Calculated properties

1. trigonal Ca2SeF2 (space group P-3m1): DFT (r2SCAN) elastic stiffness constant C33 131.1 GPa, elastic stiffness constant C44 46.35 GPa, VRH Poisson's ratio 0.254, longitudinal wave speed c_L in a polycrystal 5.723 km s⁻¹, transverse wave speed c_T in a polycrystalline solid 3.287 km s⁻¹, θ_D from elastic constants 411.5 K
2. tetragonal AlZnCo2Rh2Ti2 (space group P-4m2): DFT (PBEsol) elastic stiffness constant C33 245.3 GPa, elastic stiffness constant C44 109.5 GPa, VRH Poisson's ratio 0.359, longitudinal wave speed c_L in a polycrystal 5.956 km s⁻¹, transverse wave speed c_T in a polycrystalline solid 2.797 km s⁻¹, θ_D from elastic constants 400.4 K
3. rhombohedral AuCs5As2 (space group R-3m): DFT (r2SCAN) elastic stiffness constant C33 39.75 GPa, elastic stiffness constant C44 3.17 GPa, VRH Poisson's ratio 0.342, longitudinal wave speed c_L in a polycrystal 2.198 km s⁻¹, transverse wave speed c_T in a polycrystalline solid 1.078 km s⁻¹, θ_D from elastic constants 105.0 K
4. tetragonal Al2Ir3Mo (space group P4/mmm): SG4 elastic stiffness constant C33 394.7 GPa, elastic stiffness constant C44 189.1 GPa, VRH Poisson's ratio 0.261, longitudinal wave speed c_L in a polycrystal 5.809 km s⁻¹, transverse wave speed c_T in a polycrystalline solid 3.305 km s⁻¹, θ_D from elastic constants 456.7 K
5. Co2AlSn2 (space group P-3m1): DFT (r2SCAN) elastic stiffness constant C33 252.9 GPa, elastic stiffness constant C44 80.05 GPa, VRH Poisson's ratio 0.278, longitudinal wave speed c_L in a polycrystal 5.437 km s⁻¹, transverse wave speed c_T in a polycrystalline solid 3.014 km s⁻¹, θ_D from elastic constants 398.1 K
6. BaSrO2 (space group P4/mmm): HISS elastic stiffness constant C33 159.2 GPa, elastic stiffness constant C44 46.11 GPa, VRH Poisson's ratio 0.268, longitudinal wave speed c_L in a polycrystal 5.226 km s⁻¹, transverse wave speed c_T in a polycrystalline solid 2.944 km s⁻¹, θ_D from elastic constants 364.8 K
7. rhombohedral InAlCu2O4 (space group R-3m): DFT (PBEsol) elastic stiffness constant C33 451.1 GPa, elastic stiffness constant C44 25.64 GPa, VRH Poisson's ratio 0.354, longitudinal wave speed c_L in a polycrystal 6.073 km s⁻¹, transverse wave speed c_T in a polycrystalline solid 2.887 km s⁻¹, θ_D from elastic constants 425.5 K
8. LaPt3Ge (space group P4mm): hybrid DFT (HSE06) elastic stiffness constant C33 214.0 GPa, elastic stiffness constant C44 58.87 GPa, VRH Poisson's ratio 0.317, longitudinal wave speed c_L in a polycrystal 3.942 km s⁻¹, transverse wave speed c_T in a polycrystalline solid 2.039 km s⁻¹, θ_D from elastic constants 253.6 K
9. hexagonal GaInY4N2 (space group P-6m2): DFT (PBEsol) elastic stiffness constant C33 167.8 GPa, elastic stiffness constant C44 52.53 GPa, VRH Poisson's ratio 0.256, longitudinal wave speed c_L in a polycrystal 5.280 km s⁻¹, transverse wave speed c_T in a polycrystalline solid 3.023 km s⁻¹, θ_D from elastic constants 368.8 K
10. Sr2Ti2P2OF2 (space group I4/mmm): DFT (PBEsol) elastic stiffness constant C33 103.5 GPa, elastic stiffness constant C44 44.98 GPa, VRH Poisson's ratio 0.267, longitudinal wave speed c_L in a polycrystal 5.954 km s⁻¹, transverse wave speed c_T in a polycrystalline solid 3.356 km s⁻¹, θ_D from elastic constants 435.6 K
11. tetragonal Al4CN2Se (space group I-42m): hybrid DFT (HSE06) elastic stiffness constant C33 202.0 GPa, elastic stiffness constant C44 129.7 GPa, VRH Poisson's ratio 0.243, longitudinal wave speed c_L in a polycrystal 8.763 km s⁻¹, transverse wave speed c_T in a polycrystalline solid 5.105 km s⁻¹, θ_D from elastic constants 715.5 K
12. trigonal Al3Ga2InAs6 (space group P3m1), at the lattice parameters of InGa2Al3P6: DFT (r2SCAN) elastic stiffness constant C33 210.1 GPa, elastic stiffness constant C44 30.52 GPa, VRH Poisson's ratio 0.339, longitudinal wave speed c_L in a polycrystal 5.699 km s⁻¹, transverse wave speed c_T in a polycrystalline solid 2.812 km s⁻¹, θ_D from elastic constants 339.4 K
13. Au7Li (space group I4/mmm): hybrid DFT (HSE06) elastic stiffness constant C33 148.5 GPa, elastic stiffness constant C44 39.30 GPa, VRH Poisson's ratio 0.398, longitudinal wave speed c_L in a polycrystal 3.134 km s⁻¹, transverse wave speed c_T in a polycrystalline solid 1.289 km s⁻¹, θ_D from elastic constants 168.8 K
14. tetragonal SnPt6Ta (space group P4/mmm), at the lattice parameters of TaPt6Ga: DFT (r2SCAN) elastic stiffness constant C33 404.3 GPa, elastic stiffness constant C44 98.21 GPa, VRH Poisson's ratio 0.355, longitudinal wave speed c_L in a polycrystal 4.659 km s⁻¹, transverse wave speed c_T in a polycrystalline solid 2.208 km s⁻¹, θ_D from elastic constants 297.7 K
15. hexagonal CoTi3Zr3SeS (space group P-6): hybrid DFT (HSE06) elastic stiffness constant C33 254.8 GPa, elastic stiffness constant C44 110.2 GPa, VRH Poisson's ratio 0.253, longitudinal wave speed c_L in a polycrystal 6.381 km s⁻¹, transverse wave speed c_T in a polycrystalline solid 3.669 km s⁻¹, θ_D from elastic constants 476.6 K
16. hexagonal Ti3ScN4 (space group P6_3/mmc), at the lattice parameters of YTi3N4: DFT (r2SCAN) elastic stiffness constant C33 450.4 GPa, elastic stiffness constant C44 133.0 GPa, VRH Poisson's ratio 0.205, longitudinal wave speed c_L in a polycrystal 9.227 km s⁻¹, transverse wave speed c_T in a polycrystalline solid 5.620 km s⁻¹, θ_D from elastic constants 843.8 K
17. K2Ca2SbBi (space group P4mm): DFT (r2SCAN) elastic stiffness constant C33 31.75 GPa, elastic stiffness constant C44 6.61 GPa, VRH Poisson's ratio 0.281, longitudinal wave speed c_L in a polycrystal 3.092 km s⁻¹, transverse wave speed c_T in a polycrystalline solid 1.708 km s⁻¹, θ_D from elastic constants 165.6 K
18. tetragonal PbBeN2 (space group I-42d), at the lattice parameters of BeGeN2: DFT (r2SCAN) elastic stiffness constant C33 434.1 GPa, elastic stiffness constant C44 149.6 GPa, VRH Poisson's ratio 0.393, longitudinal wave speed c_L in a polycrystal 6.667 km s⁻¹, transverse wave speed c_T in a polycrystalline solid 2.804 km s⁻¹, θ_D from elastic constants 450.1 K
19. La6O6SeS2 (space group P-31m): DFT (PBEsol) elastic stiffness constant C33 167.2 GPa, elastic stiffness constant C44 63.60 GPa, VRH Poisson's ratio 0.286, longitudinal wave speed c_L in a polycrystal 5.370 km s⁻¹, transverse wave speed c_T in a polycrystalline solid 2.939 km s⁻¹, θ_D from elastic constants 362.4 K
20. trigonal Al3InPAs3 (space group P3m1): DFT (PBEsol) elastic stiffness constant C33 143.8 GPa, elastic stiffness constant C44 28.87 GPa, VRH Poisson's ratio 0.284, empirical-model Hv 5.375 GPa, longitudinal wave speed c_L in a polycrystal 5.435 km s⁻¹, transverse wave speed c_T in a polycrystalline solid 2.986 km s⁻¹
21. BaNi2Ga (space group P63/mmc): DFT (PBEsol) elastic stiffness constant C33 101.7 GPa, elastic stiffness constant C44 10.95 GPa, VRH Poisson's ratio 0.333, longitudinal wave speed c_L in a polycrystal 3.955 km s⁻¹, transverse wave speed c_T in a polycrystalline solid 1.980 km s⁻¹, θ_D from elastic constants 242.8 K
22. trigonal IrSeF (space group P3m1), at the lattice parameters of IrSF: rev-vdW-DF2 elastic stiffness constant C33 91.78 GPa, elastic stiffness constant C44 35.57 GPa, VRH Poisson's ratio 0.339
23. tetragonal Tl2La4O (space group I4/mmm): hybrid DFT (HSE06) elastic stiffness constant C33 86.30 GPa, elastic stiffness constant C44 22.93 GPa, VRH Poisson's ratio 0.278, longitudinal wave speed c_L in a polycrystal 3.588 km s⁻¹, transverse wave speed c_T in a polycrystalline solid 1.988 km s⁻¹, θ_D from elastic constants 212.1 K
24. YScCTe (space group P63mc): DFT (r2SCAN) elastic stiffness constant C33 193.4 GPa, elastic stiffness constant C44 70.63 GPa, VRH Poisson's ratio 0.245, longitudinal wave speed c_L in a polycrystal 5.638 km s⁻¹, transverse wave speed c_T in a polycrystalline solid 3.274 km s⁻¹, θ_D from elastic constants 396.2 K